Calculated properties

With r2SCAN+rVV10, we obtain for the etch step (*O)3SiF + HF(g) + H2O(g) → (*O)2SiF2 + *OH + H2O(g) (HF breaking the Si-O back bond, with H2O as the proton's relay; once the site has reacted with 1 HF) on bare α-quartz SiO₂(0001) closed by siloxane bridges (in-plane cell area of 1.44 nm²) (remark: one edge is a state of the slab's back) a highest occupied level of the slab (before the step, relative to vacuum) of -8.63 eV, a lowest unoccupied level of the slab (before the step, relative to vacuum) of -2.39 eV, a highest occupied level of the slab (after the step, with any gaseous product gone, relative to vacuum) of -8.54 eV and a lowest unoccupied level of the slab (after the step, with any gaseous product gone, relative to vacuum) of -2.36 eV.